Al interstitial in a-Ga2O3, charge state +3, EF at midgap, averaged over the lowest-energy site of each cell | r2SCAN+rVV10 on r2SCAN geometries (remark: not checked against measurements; a learned potential made the glass) | E_sol (ref. bulk Al) -6.38 eV | dissolution energy with respect to a free Al atom -10.12 eV
SiH2Cl2 adsorbed on bare Ni(111), coverage 1.20 per nm², reacted: split into SiHCl (on Ni), H (on Ni) and Cl (on Ni), 1 Si-H and 1 Si-Cl bonds opened | r2SCAN+rVV10 | net Bader charge of the original adsorbate species -0.33 e | work function change upon adsorption -0.03 eV | modulus of the adsorbate's Hirshfeld-projected spin magnetic moment 0.03 μB
amorphous 2:1:3 indium-gallium-zinc oxide, Zn atom (bonded to 4 O at 1.92 to 2.05 Å), quenched sample no. 1, free of defects | LAK on r2SCAN geometries (remark: such values missed their lab check; a learned potential made the glass) | ⁶⁷Zn quadrupole coupling constant (C_Q) 21.8 MHz
amorphous SiO2 with 4.1 OH per nm², reaction [C2H3O2]* + RuCp2 → C5H5* + [C2H3O2]Ru(C5H5) (RuCp2 = bis(cyclopentadienyl)ruthenium) at a full inhibitor layer of acetic acid (bound by AcOH + OH* → C2H3O2* + H2O; 3.4 per nm²), 1.45 nm² cell | ωB97M-V//r2SCAN+rVV10 (remark: not checked against measurements; one patch of a glass that a learned potential made; the slab has a lower form) | reaction energy from the separated reactants to the adsorbed products 1.34 eV
gaseous AlMe(OH), name: hydroxo(methyl)aluminium | binary-encounter-Bethe (BEB) theory on Hartree-Fock orbitals with an ωB97M-V threshold (remark: not checked against measurements) | Maxwellian electron-impact ionization rate coefficient at Te = 2 eV 5.8e-16 m³/s | Maxwellian electron-impact ionization rate coefficient at Te = 3 eV 3e-15 m³/s | Maxwellian electron-impact ionization rate coefficient at Te = 5 eV 1.5e-14 m³/s | Maxwellian electron-impact ionization rate coefficient at Te = 10 eV 6.3e-14 m³/s
magnesium oxide (MgO) (space group Fm-3m, no. 225), As dopant on an O site (As_O), q = -1, without phonon-carrier scattering | r2SCAN + T-matrix and Boltzmann transport (remark: this method missed its lab check on dopants that give free carriers; the defect's scattering is probably a little low) | n_defect for a 10% reduction in κL at room temperature 1.5e+19 per cm³ | n_defect for a 50% reduction in κL at room temperature 2.6e+20 per cm³
isolated neutral Ga–Ru diatomic system, classical trajectories on the repulsive branch of the lowest potential curve found, at the stated c.m. energy | scalar-relativistic LDA (remark: not checked against measurements) | momentum-transport cross section for collisions at 100 eV 4.16 Å² | momentum-transport cross section for collisions at 300 eV 2.64 Å² | momentum-transport cross section for collisions at 1000 eV 1.45 Å² | momentum-transport cross section for collisions at 3000 eV 0.789 Å²
beta-Si3N4 (space group P63/m), Mg on Si's site next to O on N's site, charge 0, spin 1/2, on the N site with 3 Si at a mean 1.74 Å, about C1 symmetry, nucleus: N with 2 Si at 1.74 Å and 1 Mg at 2.00 Å, with the most spin | DD-PBE0 on HSE06 geometries | ¹⁴N Fermi contact hyperfine constant 23.1 MHz | ¹⁴N anisotropic hyperfine constant b (A∥ = a + 2b) 36.0 MHz | ¹⁴N nuclear quadrupole coupling constant 4.89 MHz | spin-up minus spin-down electron count in the atom's Voronoi cell 0.740 electrons
Si(110)-H surface, reaction H* + H* → H2(g) (recombinative desorption) at two top atoms that surface each other across a trough (Si-H and Si-H), surface supercell of 1.25 nm² | r2SCAN+rVV10 (remark: not checked against measurements) | ΔE_rxn (separated products) 2.28 eV | reaction energy to the adsorbed products, before desorption 2.26 eV | E_des (product) 0.02 eV
the reaction CCHCO* → CHC* + CO* on Mo(110) | harmonic transition-state theory on r2SCAN+rVV10//rev-vdW-DF2 (remark: the same calculation in rev-vdW-DF2 missed its lab check on barriers) | base-10 logarithm of the forward reaction rate constant in s⁻¹ at 200 °C 5.9 | base-10 logarithm of the forward reaction rate constant in s⁻¹ at 300 °C 7.3 | base-10 logarithm of the forward reaction rate constant in s⁻¹ at 400 °C 8.2 | log10 of the reverse rate coefficient in s⁻¹ per surface site at 300 °C, for unit coverages of the reacting species -0.3
monoclinic hafnium oxide (space group P21/c, no. 14), H–La complex (H_i–La_Hf), spin-polarized, total moment 2 μB at charge state +2 and 1 μB at charge state +1 | DD-r2SCAN (remark: the same atoms are lower as another defect; the host itself traps this carrier about as well) | (+/2+) defect level above the top of the valence band 0.76 eV | (+/2+) defect level below the bottom of the conduction band 5.82 eV
thermal-mode ALD of RuAl, step 1 RuCl4, step 2 Al(CH3)3, on the Al-terminated RuAl(100) growth surface, doses: 10 Pa for 2 s then 100 Pa for 10 s, with 5 s purges | a mean-field microkinetic model on r2SCAN+rVV10//rev-vdW-DF2 (worse than guessing on published processes) (remark: this model missed its lab check; growth from the precursor alone may be false; the precursor may be bound too weakly, as this method favours another spin; saturation is unsure, as dense layers rebuild the surface; self-limited growth, off the film's composition) | net Al growth per cycle at 200 °C 0.00 atoms/nm² | net Ru growth per cycle at 200 °C 3.3 atoms/nm²
cubic gallium arsenide, As monovacancy (V_As), spin-polarized, total moment 1 μB at charge state 0 and 0 μB at charge state -1 | HSE (remark: one charge is never the lowest (negative U)) | configuration-coordinate difference ΔQ between the q = 0 and q = -1 equilibrium geometries 10.77 amu^½ Å | largest shift in atomic position between the relaxed 0 and -1 charge states 0.93 angstrom
COOH on the (111) surface of rhodium precovered with 6.0 CO species per nm², A = 1.01 nm² | rev-vdW-DF2 (remark: this method missed its lab check on clean surfaces) | ΔE_form with H2O, CH4 and H2 gases as the energy reference 1.11 eV | ΔE_ads relative to the clean surface (positive = weaker adsorption) -0.05 eV
bixbyite indium oxide, B dopant on an O site (B_O) | r²SCAN | Q_Bader(B), q = +5 2.41 e | Q_Bader(B), q = +4 2.41 e | Q_Bader(B), q = +3 2.41 e
amorphous 1:1:4 indium-gallium-zinc oxide, O atom (of a hydroxyl; neighbours Zn at 2.01 Å (which has 5 O), Zn at 2.05 Å (4 O), Zn at 2.12 Å (5 O); H at 0.976 Å; 0.98 Å from the defect) at an O vacancy holding two H (charge +2; as one H on metal and a hydroxyl; the missing O was bonded to 4 Zn; nearest metals Zn at 2.0 Å, Zn at 2.3 Å, Zn at 2.3 Å, Zn at 2.3 Å and Zn at 3.5 Å) | r²SCAN (remark: such values missed their lab check; a learned potential made the glass) | ¹⁷O QCC (C_Q) -5.85 MHz | asymmetry parameter η of the electric field gradient tensor 0.40